With r²SCAN+rVV10, we obtain for (dimethylamino)trimethylsilane adsorbed on hydroxylated wz-ZnO(0001) slab with a bridging OH surface density of 5.6 nm⁻² (1.08 nm² surface unit cell) (remark: includes a rearrangement of the surface; the polar slab has an unscreened field) a shortest distance from the molecule's N to the surface's Zn of 2.30 Å, an elongation of the molecule's most stretched Si-N bond on adsorption of 4 % and a net Bader charge of the adsorbed molecule of 0.02 e.